| Formula | Space group | System | Method | Remark | Result |
|---|---|---|---|---|---|
| TiC | Fm-3m | slip by 1/6[-1-12] on (111) | RPBE on r²SCAN geometries | not checked against measurements; the energy rises all the way to the end | unstable stacking fault energy (relaxed only along the normal) 2671 mJ/m² |
| gold | Fm-3m | glide on (111) with slip vector 1/6[11-2], beside an intrinsic fault, as in twinning | PBEsol on r²SCAN geometries | not checked against measurements | unstable stacking fault energy (relaxed only along the normal, relative to the perfect crystal) 106 mJ/m²; fault energy after the whole slip (relaxed only along the normal, relative to the perfect crystal) 33.2 mJ/m² |
| platinum | Fm-3m | glide on (110) with slip vector 1/2[1-10] | r2SCAN | not checked against measurements | unstable stacking fault energy (relaxed only along the normal) 549 mJ/m²; fraction of the slip at the energy's maximum (relaxed only along the normal) 0.5; greatest restoring stress (relaxed only along the normal) 7.91 GPa |
| AlSb | F-43m | slip by 1/2[1-10] on (111), in the shuffle set, under 3% tensile strain along the plane's normal, counting the work against that constant stress | HSE06 on r²SCAN geometries | not checked against measurements | unstable stacking fault energy (relaxed only along the normal) 1028 mJ/m² |
| zirconium diboride | P6/mmm | [0001](11-20) slip, between atomic planes 1.58 Å apart | PBEsol on r²SCAN geometries | not checked against measurements | unstable stacking fault energy (relaxed only along the normal) 3644 mJ/m² |
| CuZn | Pm-3m | [001](110) slip | r2SCAN | not checked against measurements | unstable stacking fault energy (relaxed only along the normal) 1022 mJ/m²; fraction of the slip at the energy's maximum (relaxed only along the normal) 0.5; greatest restoring stress (relaxed only along the normal) 11.19 GPa |
| cobalt disilicide | Fm-3m | glide on (110) with slip vector 1/2[1-10], between atomic planes 1.88 Å apart | LDA on r²SCAN geometries | not checked against measurements | unstable stacking fault energy (relaxed only along the normal) 1940 mJ/m² |
| CoSn | P6/mmm | slip by [0001] on (01-10), between atomic planes 1.51 Å apart | LDA on r²SCAN geometries | not checked against measurements | unstable stacking fault energy (relaxed only along the normal) 1968 mJ/m² |
| indium antimonide | F-43m | glide on (111) with slip vector 1/2[1-10], in the shuffle set, under 3% compressive strain along the plane's normal, counting the work against that constant stress | LDA on r²SCAN geometries | not checked against measurements | unstable stacking fault energy (relaxed only along the normal) 624 mJ/m² |
| aluminum nitride | P6_3mc | glide on (0001) with slip vector 1/3[1-100], in the glide set, under 3% compressive strain along the plane's normal, counting the work against that constant stress | HSE06 on r²SCAN geometries | not checked against measurements | unstable stacking fault energy (relaxed only along the normal) 2812 mJ/m²; fault energy after the whole slip (relaxed only along the normal) 338 mJ/m² |
| tin | I4_1/amd | glide on (011) with slip vector 1/2[1-11] | PBEsol on r²SCAN geometries | not checked against measurements | unstable stacking fault energy (relaxed only along the normal) 349 mJ/m² |
| GaAs | F-43m | slip by 1/2[1-10] on (111), in the shuffle set, with 2×10²⁰ free electrons per cm³ | r2SCAN | not checked against measurements | unstable stacking fault energy (relaxed only along the normal) 1282 mJ/m²; fraction of the slip at the energy's maximum (relaxed only along the normal) 0.5; greatest restoring stress (relaxed only along the normal) 10.57 GPa |
| platinum silicide | Pnma | [010](101) slip, between atomic planes 1.53 Å apart, axes b < a < c | PBEsol on r²SCAN geometries | not checked against measurements | unstable stacking fault energy (relaxed only along the normal) 829 mJ/m² |
| CdTe | F-43m | slip by 1/2[1-10] on (111), in the shuffle set, with 10×10²⁰ free holes per cm³ | PBEsol on r²SCAN geometries | not checked against measurements | unstable stacking fault energy (also relaxed sideways) 377 mJ/m² |
| rhodium | Fm-3m | glide on (111) with slip vector 1/6[11-2], beside an intrinsic fault, as in twinning | PBEsol on r²SCAN geometries | not checked against measurements | unstable stacking fault energy (relaxed only along the normal, relative to the perfect crystal) 669 mJ/m²; fault energy after the whole slip (relaxed only along the normal, relative to the perfect crystal) 212 mJ/m² |
| molybdenum disilicide | I4/mmm | [100](001) slip, between atomic planes 1.33 Å apart | PBEsol on r²SCAN geometries | not checked against measurements | unstable stacking fault energy (relaxed only along the normal) 3168 mJ/m² |
| NbC | Fm-3m | slip by 1/6[-1-12] on (111) | r2SCAN | not checked against measurements | unstable stacking fault energy (relaxed only along the normal) 1632 mJ/m²; fraction of the slip at the energy's maximum (relaxed only along the normal) 0.55; greatest restoring stress (relaxed only along the normal) 24.97 GPa; fault energy after the whole slip (relaxed only along the normal) 768 mJ/m² |
| aluminum arsenide | F-43m | glide on (111) with slip vector 1/2[1-10], in the glide set | HSE06 on r²SCAN geometries | not checked against measurements | unstable stacking fault energy (also relaxed sideways) 1357 mJ/m² |
| GaSb | F-43m | slip by 1/2[1-10] on (111), in the shuffle set, under 3% compressive strain along the plane's normal, counting the work against that constant stress | PBEsol on r²SCAN geometries | not checked against measurements | unstable stacking fault energy (relaxed only along the normal) 869 mJ/m² |
| beryllium | P6_3/mmc | glide on (0001) with slip vector 1/3[2-1-10] | PBEsol on r²SCAN geometries | not checked against measurements | unstable stacking fault energy (relaxed only along the normal) 1608 mJ/m² |
| TaSi2 | P6222 | slip by 1/3[2-1-10] on (01-10), between atomic planes 0.66 Å apart | RPBE on r²SCAN geometries | not checked against measurements | unstable stacking fault energy (relaxed only along the normal) 2661 mJ/m² |
| vanadium | Im-3m | glide on (112) with slip vector 1/2[11-1] | RPBE on r²SCAN geometries | not checked against measurements | unstable stacking fault energy (relaxed only along the normal) 770 mJ/m² |
| zinc oxide | P6_3mc | glide on (0001) with slip vector 1/3[1-100], in the glide set, under 2% compressive biaxial strain in the plane | PBEsol on r²SCAN geometries | not checked against measurements | unstable stacking fault energy (relaxed only along the normal) 1012 mJ/m²; fault energy after the whole slip (relaxed only along the normal) 37.1 mJ/m² |
| silicon carbide | F-43m | glide on (111) with slip vector 1/2[1-10], in the glide set | r2SCAN | not checked against measurements | unstable stacking fault energy (relaxed only along the normal) 9350 mJ/m²; fraction of the slip at the energy's maximum (relaxed only along the normal) 0.5; greatest restoring stress (relaxed only along the normal) 114.38 GPa |
| boron nitride | P6_3mc | glide on (10-10) with slip vector 1/3[-12-10], between atomic planes 0.73 Å apart, between its closer planes | LDA on r²SCAN geometries | not checked against measurements | unstable stacking fault energy (also relaxed sideways) 3600 mJ/m² |
| Ru | P63/mmc | slip by 1/3[-12-10] on (10-10), under 3% tensile strain along the plane's normal, counting the work against that constant stress | LDA on r²SCAN geometries | not checked against measurements | unstable stacking fault energy (relaxed only along the normal) 981 mJ/m² |
| InAs | F-43m | slip by 1/2[1-10] on (111), in the shuffle set, under 3% compressive strain along the plane's normal, counting the work against that constant stress | HSE06 on r²SCAN geometries | not checked against measurements; the cell has little or no gap | unstable stacking fault energy (also relaxed sideways) 765 mJ/m² |
| tantalum | Im-3m | glide on (112) with slip vector 1/2[11-1] | r2SCAN | not checked against measurements | unstable stacking fault energy (relaxed only along the normal) 894 mJ/m²; fraction of the slip at the energy's maximum (relaxed only along the normal) 0.47; greatest restoring stress (relaxed only along the normal) 12.05 GPa |
| zinc sulfide | F-43m | glide on (111) with slip vector 1/2[1-10], in the shuffle set, with 2×10²⁰ free electrons per cm³ | PBEsol on r²SCAN geometries | not checked against measurements | unstable stacking fault energy (also relaxed sideways) 798 mJ/m² |
| zirconium | P6_3/mmc | glide on (10-10) with slip vector 1/3[-12-10], under 3% tensile strain along the plane's normal, counting the work against that constant stress | RPBE on r²SCAN geometries | not checked against measurements | unstable stacking fault energy (relaxed only along the normal) 160 mJ/m² |
| GaP | F-43m | slip by 1/6[11-2] on (111), in the glide set, with 2×10²⁰ free holes per cm³ | HSE06 on r²SCAN geometries | not checked against measurements | unstable stacking fault energy (relaxed only along the normal) 1366 mJ/m²; fault energy after the whole slip (relaxed only along the normal) 37.3 mJ/m² |
| tin dioxide | P4_2/mnm | [110](001) slip, between atomic planes 1.60 Å apart | LDA on r²SCAN geometries | not checked against measurements; a relaxation didn't converge; the crystal came apart on this path, so it's no barrier to slip | unstable stacking fault energy (relaxed only along the normal) 4815 mJ/m² |